Calculated properties

At the r2SCAN+rVV10 level, C20H13NO2 (P21) shows an electron effective mass of 4.40 electron masses.

According to r2SCAN+rVV10, C3H5ClCu2N4S (C2/c) has an electron effective mass of 20.00 electron masses.

According to r2SCAN+rVV10, ZnRb6Br8 (R-3) has an electron effective mass of 0.60 electron masses.

At the r2SCAN level, NpLaBa2O6 (P21/c) shows an electron effective mass of 35.00 electron masses.

According to r2SCAN, NbMgCaO4F (C2/c) has an electron effective mass of 0.78 electron masses.

According to r2SCAN, Cu2UO10As2 (C2/m) has an electron effective mass of 4.60 electron masses.

According to r2SCAN, PuBiBaO6 (P-31c) has an electron effective mass of 19.00 electron masses.

According to r2SCAN+rVV10, BaHgSiS4 (Ama2) has an electron effective mass of 1.90 electron masses.

According to r2SCAN, Ba2BO3Br (P-3m1) has an electron effective mass of 0.54 electron masses.

According to r2SCAN+rVV10, Cs3Ca2Br3Cl4 (Immm) has an electron effective mass of 0.46 electron masses.

At the r2SCAN+rVV10 level, Na2ScGaBr6 (R3) shows an electron effective mass of 2.60 electron masses.

At the r2SCAN+rVV10 level, ScCeRb2Se4 (P2/m) shows an electron effective mass of 0.83 electron masses.

At the r2SCAN level, RbAcW2O8 (C2/m) shows an electron effective mass of 8.40 electron masses.

At the r2SCAN+rVV10 level, C24H23BrO3 (P1) shows an electron effective mass of 10.00 electron masses.

At the r2SCAN+rVV10 level, C14H12Cl2Cu2N6 (C2/c) shows an electron effective mass of 4.20 electron masses.

According to r2SCAN, RbBr2F11 (I4/mcm) has an electron effective mass of 4.60 electron masses.